formula	symmetry	case	method	remark	result
Y₂Ni₁₂P₇	P-6	r2SCAN-relaxed structure	DFT (r2SCAN)	-	ballistic conductance per area (across the (0001) plane) 0.414 ×10¹⁵ S/m²; ballistic conductance per area (across the (10-10) plane) 0.167 ×10¹⁵ S/m²; ballistic conductance per area (across the (11-20) plane) 0.168 ×10¹⁵ S/m²; ballistic conductance per area (across the (10-11) plane) 0.386 ×10¹⁵ S/m²
SrAg₂Ge₂	I4/mmm	-	hybrid DFT (HSE06)	not checked against measurements	ballistic conductance per area (across the (001) plane) 0.534 ×10¹⁵ S/m²; ballistic conductance per area (across the (100) plane) 0.423 ×10¹⁵ S/m²; ballistic conductance per area (across the (110) plane) 0.429 ×10¹⁵ S/m²; ballistic conductance per area (across the (101) plane) 0.443 ×10¹⁵ S/m²; ballistic conductance per area (across the (111) plane) 0.434 ×10¹⁵ S/m²; ballistic conductance per area (mean over all planes) 0.465 ×10¹⁵ S/m²